Computed values

Ni4CuIn (F-43m, #216), neutral In-on-Ni antisite, 24-atom supercell, referenced to the pure elements
functional: SevenNet-0 (machine-learned potential)
remark: not the ground state
defect formation enthalpy ΔH_f: 0.60 eV

WMoSTe3 (P21/m, #11), nanosheet, number of layers: 2
functional: r²SCAN+rVV10
fraction of incident light absorbed by the unsupported film at 589 nm: 20.78 %
fraction of incident light absorbed by the unsupported film at 193 nm: 18.41 %

Ba3MgAg2(110) (P4/mmm, #123), d_slab = 8.6 Å
functional: DFT (PBEsol)
electron work function: 2.53 eV

Nb5WC2N4 (P3m1), P substituting for N (site 4 of 4), 1 in 16
functional: OFR2
remark: doubtful: it includes the strain energy of another functional's geometry
substitution energy: 3.14 eV

WTiSiC3 (P3m1), (11-20) surface, 9.5 Å film
functional: PET-OMat-S (machine-learned potential)
surface energy: 1.73 J m-2

AgS2(001) (Pa-3, #205), d_slab = 15.3 Å
functional: DFT (PBEsol)
surface energy: 0.30 J m-2

Mg2ZnO3 (C2/c, #15)
functional: PBEsol+D3(BJ)
calculated electronic band gap: 2.63 eV

ScTi2PtN (I4/mcm), neutral Ti vacancy, 30-atom cell, from the pure elements
functional: r²SCAN+SOC
remark: doubtful: it includes the strain energy of another functional's geometry
defect formation enthalpy ΔH_f: 3.59 eV

Ti3GaC (C2/m)
functional: hybrid DFT (HSE06)
density of states within about 0.4 eV of the Fermi energy: 0.480 states/eV per atom

BaIrRhB2(100) (I-4m2, #119), d_slab = 7.8 Å
functional: DFT (r2SCAN)
surface energy: 1.55 J m-2

Ca2W2N5 (C2/m), (001) surface, 17.1 Å film
functional: hybrid DFT (HSE06)
density of states within about 0.2 eV of the Fermi energy: 0.192 states/eV per atom

Ru5Rh2Al7 (P2/m, #10)
functional: r²SCAN+rVV10
density of states within about 0.4 eV of the Fermi energy: 0.561 states/eV per atom

PdAuSn4 (P4/mmm, #123), substitutional Cd on the Sn site, Cd doping level: 12.5%
functional: DFT (r2SCAN)
a-axis lattice constant: 4.627 angstrom
unit-cell parameter c: 6.582 angstrom
⟨d⟩ from the doped site to its 10 NNs: 3.103 angstrom
atomic volume change ΔΩ/Ω_0: -1.872 %

Y5Al3C4 (P4/mbm, #127), substitutional P on the C site (next to 1 Al), 1 of 16 replaced
functional: PET-MAD-S 1.6 (machine-learned potential)
substitution energy: -0.65 eV

Sr2Ir2CuSi3 (Amm2, #38), neutral Cu-on-Si antisite (next to 4 Ir and 1 Si), 32-atom supercell, referenced to the pure elements
functional: DFT (PBEsol)
defect formation enthalpy ΔH_f: 2.21 eV

TaW5Mo6(001) (Immm, #71), d_slab = 6.7 Å
functional: r²SCAN+SOC
density of states within about 0.2 eV of the Fermi energy: 0.802 states/eV per atom

Hf4TaSSe9 (P1, #1), neutral Se vacancy (site 9 of 9), 30-atom supercell, referenced to the pure elements
functional: r²SCAN+D3(BJ)
defect formation enthalpy ΔH_f: 3.42 eV

Pd5CuIn4(110) (P4/mmm, #123), d_slab = 6.8 Å
functional: DFT (PBEsol)
electron work function: 4.64 eV

Rh5Pt3(110) (P4/mmm, #123), d_slab = 9.6 Å
functional: hybrid DFT (HSE06)
calculated electronic band gap: 0.00 eV

Ba3Ti2PbO9 (P-3m1, #164), neutral O vacancy (next to 2 Ti), 30-atom supercell
functional: DFT (r2SCAN)
mean radial displacement of the defect's first coordination shell (positive outward): -0.007 angstrom
greatest distance moved by any host atom: 2.608 angstrom

BaZnGa (P63/mmc, #194)
functional: DFT (r2SCAN)
density of states within about 0.4 eV of the Fermi energy: 0.777 states/eV per atom

Ta3Nb3Co7 (R3m, #160), substitutional W on the Ta site (16-fold site), 1 of 12 replaced
functional: hybrid DFT (HSE06)
remark: doubtful: it includes the strain energy of another functional's geometry
substitution energy: 0.78 eV

La2YNi(110) (P4mm, #99), d_slab = 9.8 Å
functional: vdW-DF
remark: doubtful
density of states within about 0.2 eV of the Fermi energy: 1.141 states/eV per atom

Nb6SnS8 (P-3, #147), substitutional Se on the S site (4-fold site), 1 of 24 replaced
functional: HSE03
density of states within about 0.4 eV of the Fermi energy: 0.164 states/eV per atom